[HSE06 hybrid DFT] V₇Ru (space group I4/mmm, No. 139): formation energy = -0.24 eV/atom
[r2SCAN meta-GGA] Ti4InSiN2 (space group P-6m2): formation energy = -1.27 eV/atom
[vdW-DF2] SiTe2 (space group P21/c) (remark: doubtful: it includes the strain energy of another functional's geometry): formation energy = 0.05 eV/atom
[r²SCAN-L] Cs₂TcF₆ (space group P3̄m1, No. 164) (remark: doubtful: it includes the strain energy of another functional's geometry): formation energy = -2.57 eV/atom
[RPA@r²SCAN] ZrTeClI (space group R3m, No. 160): formation energy = -0.99 eV/atom
[rMS-RPBEl] Ti₇FeN₂ (space group Fm3̄m, No. 225) (remark: not the ground state): formation energy = -0.70 eV/atom
[BEEF-vdW] VPt₄Ge₃ (space group I4/mmm, No. 139): formation energy = -0.18 eV/atom
[SevenNet-0 (machine-learned potential)] Mo15Co (space group Pm-3m): formation energy = 0.00 eV/atom
[DFT (PBEsol)] HfSnMo₂O₁₀ (space group P1̄, No. 2): formation energy = -2.18 eV/atom
[HSE06 hybrid DFT] ordered InP₀.₇₅As₀.₂₅ (space group R3m, No. 160) (remark: doubtful: it includes the strain energy of another functional's geometry): formation energy = -0.34 eV/atom
[r2SCAN meta-GGA] TiAgPtAl (space group I4̄m2, No. 119): formation energy = -0.62 eV/atom
[vdW-DF-cx] La₂Ag₃Ni (space group Pmm2, No. 25): formation energy = -0.19 eV/atom
[MACE-MPA-0 (machine-learned potential)] PbSnSeTe (space group Amm2, No. 38) (remark: doubtful: it includes the strain energy of another functional's geometry): formation energy = -0.39 eV/atom
[MACE-MPA-0 (machine-learned potential)] lacunar spinel Nb₄GaS₈: formation energy = -1.02 eV/atom
[DFT (PBEsol)] ordered Sn₀.₅Ge₀.₅Se₂ (space group P4̄2c, No. 112): formation energy = -0.24 eV/atom
[PET-MAD-S 1.6 (machine-learned potential)] KHg2Cl5 (space group Immm): formation energy = -1.07 eV/atom
[PET-OMat-S (machine-learned potential)] VTa₂Se₄ (space group C2/m, No. 12): formation energy = -0.73 eV/atom
[r²SCAN-L] BaCuAs (space group I4₁md, No. 109) (remark: doubtful: it includes the strain energy of another functional's geometry): formation energy = -0.84 eV/atom
[SevenNet-l3i5+D3(BJ) (machine-learned potential)] MgAg₂F₁₂ (space group P4̄m2, No. 115) (remark: doubtful: it relaxed to a cell whose proportions differ from the given one's by over 8%): formation energy = -1.10 eV/atom
[PBEsol+D3(BJ)] CaCdZnSe₃ (space group Imm2, No. 44): formation energy = -0.88 eV/atom
[r²SCAN-L] CrMoPt₆ (space group P6̄m2, No. 187): formation energy = -0.22 eV/atom
[DFT (PBEsol)] WSb2 (space group Pa-3): formation energy = 0.81 eV/atom
[LAK] AlGeSb (space group P3̄m1, No. 164) (remark: doubtful: it includes the strain energy of another functional's geometry): formation energy = -0.02 eV/atom
[DFT (PBEsol)] V₃C (space group Cmcm, No. 63): formation energy = -0.38 eV/atom
[DFT (PBEsol)] Ge₆SSeTe₄ (space group P3̄m1, No. 164): formation energy = -0.12 eV/atom
[PET-OMat-S (machine-learned potential)] VPSe (space group Immm, No. 71): formation energy = -0.61 eV/atom
[vdW-DF-cx] BaInAlO₄ (space group I4mm, No. 107): formation energy = -2.57 eV/atom
[SevenNet-l3i5 (machine-learned potential)] HfNi4S4 (space group I-42m): formation energy = -0.59 eV/atom
[SOGGA] FeCo₈ (space group I4/mmm, No. 139): formation energy = 0.02 eV/atom
[r2SCAN meta-GGA] Pb₄CdSe₂Te₃ (space group R3m, No. 160): formation energy = -0.55 eV/atom
[HSE06 hybrid DFT] Fe₆AlSi (space group P4/mmm, No. 123) (remark: doubtful: it relaxed to a cell whose proportions differ from the given one's by over 8%): formation energy = -0.18 eV/atom
[DFT (PBEsol)] NbMnSb (space group P4/nmm, No. 129): formation energy = -0.10 eV/atom